First-principles data

amorphous InGaZnO4 of low density (5.53 g/cm³), O atom (bonded to 1 Ga and 2 Zn; to 1 Ga and 3 Zn without the defect; 2.24 Å from the defect) at interstitial H (charge -1; as a hydroxyl; nearest metals Zn at 2.4 Å, Zn at 2.4 Å, Ga at 2.5 Å, In at 2.9 Å and Ga at 2.9 Å) by r2SCAN (remark: such values missed their lab check; a learned potential made the glass; metals trap two of the electrons, and in HSE06 such forms are almost never as stable as charge +1; includes a lasting rearrangement of the glass) -> C_Q(¹⁷O) 3.86 MHz, asymmetry parameter of the nuclear quadrupole interaction 0.72